At the HSE06 level, V_O near the a-Al$_{2}$O$_{3}$/a-In$_{3}$GaZn$_{2}$O$_{8}$ interface (2.1 Å from interface 2 in a-Al$_{2}$O$_{3}$, coordinated by 2 Al) (remark: one site in one model; one charge is only metastable; not converged with the cell's size; a lower structure may be missing; this method missed its lab check; includes rebonding) shows a vertical level above valence band of amorphous In3GaZn2O8 (charge +1 to +2) of 0.33 eV, a relaxation energy after the vertical transition (charge +1 to +2) of 3.57 eV and a mass-weighted displacement ΔQ between the charge states (+2/+1) of 18.7 amu^½ Å.